PdRh3V2 (Cmmm, #65) was studied in DFT-r2SCAN, where its elastic tensor component C11 equals 337 GPa, its elastic tensor component C12 equals 184 GPa, its elastic tensor component C13 equals 193 GPa, its elastic tensor component C22 equals 359 GPa, its elastic tensor component C23 equals 184 GPa and its elastic tensor component C33 equals 356 GPa.
Co2NiV (P4/mmm, #123) was studied in DFT-r2SCAN, where its elastic tensor component C11 equals 355 GPa, its elastic tensor component C12 equals 151 GPa, its elastic tensor component C13 equals 151 GPa, its elastic tensor component C33 equals 259 GPa, its elastic tensor component C44 equals 176 GPa and its elastic tensor component C66 equals 179 GPa.
Ru2V4W3 (P-3m1, #164) was studied in DFT-r2SCAN, where its elastic tensor component C11 equals 437 GPa, its elastic tensor component C12 equals 185 GPa, its elastic tensor component C13 equals 195 GPa, its elastic tensor component C33 equals 420 GPa, its elastic tensor component C44 equals 140 GPa and its elastic tensor component C14 equals 20.4 GPa.
Within DFT-r2SCAN, FeMo2Se4 (P-1, #2) is found to have an elastic tensor component C11 of 129 GPa, an elastic tensor component C12 of 11.7 GPa, an elastic tensor component C13 of 8.5 GPa, an elastic tensor component C22 of 131 GPa, an elastic tensor component C23 of 8.6 GPa and an elastic tensor component C33 of 139 GPa.
Within DFT-r2SCAN, CSbTi3 (Cmcm, #63) is found to have an elastic tensor component C11 of 229 GPa, an elastic tensor component C12 of 118 GPa, an elastic tensor component C13 of 101 GPa, an elastic tensor component C22 of 150 GPa, an elastic tensor component C23 of 111 GPa and an elastic tensor component C33 of 305 GPa.
Ag4CaLa (Imm2, #44) was studied in DFT-r2SCAN, where its elastic tensor component C44 equals 16.8 GPa, its elastic tensor component C55 equals 21.2 GPa and its elastic tensor component C66 equals 12.1 GPa.
Within DFT-r2SCAN, glaserite-type K3LuO8V2 is found to have an elastic tensor component C11 of 126 GPa, an elastic tensor component C12 of 33.1 GPa, an elastic tensor component C13 of 18.7 GPa, an elastic tensor component C33 of 84.8 GPa, an elastic tensor component C44 of 16.1 GPa and an elastic tensor component C14 of -6.6 GPa.
F2MnO6S2 (P-3, #147) was studied in r2SCAN+U+rVV10, where its elastic tensor component C15 equals -0.3 GPa.
Within DFT-r2SCAN, HfTi2NiPd3As4 (Pm) is found to have an elastic tensor component C11 of 189 GPa, an elastic tensor component C12 of 108 GPa, an elastic tensor component C13 of 95.0 GPa, an elastic tensor component C22 of 198 GPa, an elastic tensor component C23 of 113 GPa and an elastic tensor component C33 of 261 GPa.
CsCl-type CdTm (Pm-3m, #221) was studied in DFT-r2SCAN, where its elastic tensor component C11 equals 88.7 GPa, its elastic tensor component C12 equals 55.6 GPa and its elastic tensor component C44 equals 51.6 GPa.
Al2Pd (Pnma, #62) was studied in DFT-r2SCAN, where its elastic tensor component C11 equals 128 GPa, its elastic tensor component C12 equals 127 GPa, its elastic tensor component C13 equals 74.8 GPa, its elastic tensor component C22 equals 262 GPa, its elastic tensor component C23 equals 102 GPa and its elastic tensor component C33 equals 236 GPa.
Within DFT-r2SCAN, Pd2RhTi3 (Pmmm, #47) is found to have an elastic tensor component C11 of 274 GPa, an elastic tensor component C12 of 152 GPa, an elastic tensor component C13 of 92.0 GPa, an elastic tensor component C22 of 263 GPa, an elastic tensor component C23 of 143 GPa and an elastic tensor component C33 of 267 GPa.
Ag2SSe3SnSr (P1, #1) was studied in r2SCAN+rVV10, where its elastic tensor component C11 equals 62.3 GPa, its elastic tensor component C12 equals 39.1 GPa, its elastic tensor component C13 equals 27.2 GPa, its elastic tensor component C22 equals 80.4 GPa, its elastic tensor component C23 equals 30.8 GPa and its elastic tensor component C33 equals 50.5 GPa.
Within r2SCAN+rVV10, Rb4Ag2SbAs (Amm2) is found to have an elastic tensor component C11 of 29.0 GPa, an elastic tensor component C12 of 7.0 GPa, an elastic tensor component C13 of 20.8 GPa, an elastic tensor component C22 of 42.4 GPa, an elastic tensor component C23 of 10.8 GPa and an elastic tensor component C33 of 37.0 GPa.
Ca2OSe (P4/nmm) was studied in DFT-r2SCAN (remark: elastically unstable), where its elastic tensor component C11 equals 35.5 GPa, its elastic tensor component C12 equals 146 GPa, its elastic tensor component C13 equals 25.0 GPa, its elastic tensor component C33 equals 122 GPa, its elastic tensor component C44 equals 25.0 GPa and its elastic tensor component C66 equals 58.3 GPa.
NiO12P3V2 (P-1, #2) was studied in r2SCAN+U, where its elastic tensor component C44 equals 65.0 GPa, its elastic tensor component C55 equals 59.0 GPa, its elastic tensor component C66 equals 63.4 GPa, its elastic tensor component C14 equals 5.4 GPa, its elastic tensor component C15 equals -1.2 GPa and its elastic tensor component C16 equals 0.4 GPa.